First-principles data

SrRuGa<sub>3</sub> (C2/m, no. 12) by r2SCAN → bulk modulus B 86 GPa
K<sub>2</sub>FeO<sub>3</sub> (C2/c, no. 15) by r2SCAN+U → K 3p electron count per atom (filled states) 5.9, band center ε_3p − E<sub>VBM</sub> of occupied K states -12.82 eV, Fe 3d electron count per atom (filled states) 5.7, band center ε_3d − E<sub>VBM</sub> of occupied Fe states -5.08 eV, O 2p electron count per atom (filled states) 5.1, band center ε_2p − E<sub>VBM</sub> of occupied O states -2.28 eV
Rb<sub>3</sub>Sn<sub>2</sub>(SO<sub>4</sub>)<sub>2</sub>Cl<sub>3</sub> (C2/m, no. 12) by r2SCAN → electron effective mass along the b axis 0.75 m_e, electron effective mass perpendicular to the ab plane 1.2 m_e, electron effective mass along the a axis 9.8 m_e
Ag<sub>2</sub>ZnAl (Pmm2, no. 25) by r2SCAN → enthalpy of formation -0.02 eV per atom
La<sub>2</sub>HfO<sub>5</sub> (Pnma, no. 62) by r2SCAN → volume per atom 16.4 Å^3/atom
La<sub>2</sub>IrO<sub>6</sub> (P2<sub>1</sub>/c, no. 14) by r2SCAN → Pugh's ductility index (B/G) 2.12, longitudinal speed of sound 4.29 km/s, speed of sound (transverse waves) 2.31 km/s, average speed of sound 2.58 km/s, Debye characteristic temperature 314 K, minimum lattice thermal conductivity 0.83 W/m·K
AgHgF<sub>3</sub> (R3c, no. 161) by r2SCAN → energy above the convex hull 36 meV/atom, cohesive energy E<sub>c</sub> 2.59 eV per atom, density 8.34 g/cm³, DFT+SOC formation energy -1.384 eV per atom
BaCa<sub>4</sub>Au<sub>2</sub> (P2<sub>1</sub>/m, no. 11) by r2SCAN → Ba 5d partial density of states at the Fermi level per eV per Ba atom 1.32, Ca 3d partial density of states at the Fermi level per eV per Ca atom 0.63, Au 5d partial density of states at the Fermi level per eV per Au atom 0.046
C10H8CoN6O4S2 (P-1) by r2SCAN+rVV10 → single-crystal elastic constant C44 6.9 GPa, single-crystal elastic constant C55 7.7 GPa, single-crystal elastic constant C66 14.6 GPa, single-crystal elastic constant C14 -2.9 GPa, single-crystal elastic constant C15 1.9 GPa, single-crystal elastic constant C16 -5.0 GPa
Bi<sub>4</sub>MnFe<sub>3</sub>O<sub>12</sub> (P1, no. 1) by r2SCAN+U → band gap pressure coefficient -24.2 meV/GPa, calculated band gap volume deformation potential 2.39 eV, logarithmic volume derivative of the magnetic moment 0.20, bulk modulus 98.7 GPa
sodium hexachloroniobate (P2<sub>1</sub>/c, no. 14) by r2SCAN+rVV10 → ⟨V<sub>Bader</sub>⟩(Na) 9.2 Å^3, ⟨V<sub>Bader</sub>⟩(Nb) 10.8 Å^3, ⟨V<sub>Bader</sub>⟩(Cl) 30.0 Å^3
InNbF<sub>6</sub> (Fm-3m, no. 225) by HSE06 → calculated band gap E<sub>g</sub> 3.94 eV